1. Mo2S (molybdenum sulfide) (P4/nmm): r2SCAN+rVV10 energy of formation -0.25 eV/atom
2. Nb5Te4 (niobium telluride) (I4/m), ISPIN = 1: DFT-r2SCAN energy of formation -0.46 eV/atom
3. Sb5Te4 (C2/m): DFT-PBEsol net moment 0.00 μB/atom
4. PbBiVO5 (lead bismuth vanadium oxide) (P-1): DFT-r2SCAN energy of formation -1.95 eV/atom
5. Ba3Ag2Te4 (barium silver telluride) (Cm): a fit to the RPA's screening (on r2SCAN's bands) inverse range of the screening 1.16 Å⁻¹
6. Ag2CdO(CO3) (Pmn2_1): DFT-r2SCAN electronic permittivity by r2SCAN 5.54
7. Cu2ZnTiS4 (I-42m), temperature: 300: Boltzmann equation in PET-MAD, on a structure that the potential relaxed and DFT didn't share of the lattice thermal conductivity that is tunnelling between modes at 300 K by the Boltzmann equation in a learned potential 3 %, share of the heat-carrying phonons' scattering that is by four-phonon collisions at 300 K by the Boltzmann equation in a learned potential 26 %, free path beyond which half of the heat is carried at 300 K by the Boltzmann equation in a learned potential 89.3 nm
8. chalcopyrite InGaP2 (I-42d): r2SCAN+rVV10 static permittivity 12.1
9. elpasolite Cs2AgBiCl6: r2SCAN+rVV10 hole mass in the heaviest direction 0.46 mₑ, holes' distance to the next band at their edge 0.75 eV, electrons' least distance to the next band, among the states near their edge 1.74 eV, holes' least distance to the next band, among the states near their edge 0.65 eV, greatest mass of either carrier in any direction 0.46 mₑ, greater of the two carriers' density-of-states masses 1.18 mₑ
10. InSiHS (P21/m): r2SCAN+rVV10, averaged at 300 K mean hole mass 1.21 mₑ
11. K2AuAs (potassium gold arsenide) (Cmme): r2SCAN+rVV10 volume 30.4 Å³/atom
12. Ac3Ir intermetallic (P-3m1): DFT-r2SCAN energy above competing phases 61 meV/atom, states at Fermi level 0.93 per eV per atom